First-principles data

Q: What does r2SCAN+rVV10 give for a surface Ir atom (bonded to 9 Ir, and to Si of the adsorbate; 1.2 Å below the adsorbate-free surface's top heavy atom) beside reacted SiBr4 (split into Br2Si (on Ir and O) and 2 × Br (on Ir)) on Ir(111) with a quarter monolayer of O adsorbed at fcc hollows in a (2×2) pattern (0.98 nm⁻² coverage) (remark: other products may be lower)?
A: The shortest bond length Ir-Ir is 2.66 Å, the longest bond length Ir-Ir is 2.75 Å and the bond length Ir-Si (to the adsorbate) is 2.33 Å.